DFT results

bixbyite indium(III) oxide in No. 206, point defect Mg_In, charge +1, spin 1, on the In site with 6 O at a mean 2.19 Å, about C1 symmetry, nucleus: In with 6 O at 2.12 to 2.32 Å, 4.28 Å from the atom with the most spin | r2SCAN on HSE06 geometries (remark: a lower, rearranged state exists) | quadrupole coupling eQVzz/h of ¹¹⁵In -111 MHz | net spin on the atom (in its Voronoi cell) 0.000 electrons